With DFT-PBEsol, we obtain for W4ReMo3Sn4 [Amm2] (+0.75% biaxial strain in the (100) plane) a DOS near E<sub>F</sub> (about ±0.4 eV) of 0.433 states/eV per atom, an elastic strain energy of 2.179 meV/atom and an average in-plane stress (σ<sub>xx</sub> + σ<sub>yy</sub>)/2 (tensile > 0) of 2.339 GPa.
With DFT-r2SCAN, we obtain for In<sub>6</sub>Se<sub>3</sub>S<sub>2</sub> [#166] a DOS near E<sub>F</sub> (about ±0.4 eV) of 0.194 states/eV per atom.